Calculated properties

Q: What does r²SCAN+rVV10 give for trigonal NaSnP (P3m1)?
A: The formation enthalpy is -0.39 eV/atom.

Q: What does r2SCAN meta-GGA give for triclinic V13S27 (P-1)?
A: The formation enthalpy is -0.99 eV/atom.

Task: estimate the r2SCAN meta-GGA result for tetragonal CaIr2Si2 (I4/mmm).
Answer: formation enthalpy -1.02 eV/atom

Task: estimate the r²SCAN+rVV10 result for rhombohedral MnHf3Se7 (R-3).
Answer: formation enthalpy -1.38 eV/atom